Computed values

Formula  Space group  System  Theory  Result
Ba<sub>2</sub>OTe  P4/nmm, no. 129  -  DFT-r2SCAN  density ρ 5.37 g/cm³; signed distance to the hull of all other phases (positive above) -46 meV per atom; energy of cohesion 4.78 eV atom⁻¹
AgAuSe  C2/m, no. 12  (110) surface plane  DFT-r2SCAN  surface energy σ 0.32 J m⁻²
Ca<sub>3</sub>PbSe<sub>4</sub>  Pmmm, no. 47  -  r2SCAN+rVV10  total magnetic moment per atom 0.00 μB per atom
ScZrN  P-6m2, no. 187  phosphorus interstitial (P<sub>i</sub>)  DFT-r2SCAN  P–host binding energy for a single guest atom 2.21 eV; volume change on inserting one P atom 17.4 Å³; Δμ<sub>tot</sub> of the cell upon incorporation of a single P atom 1.13 μ_B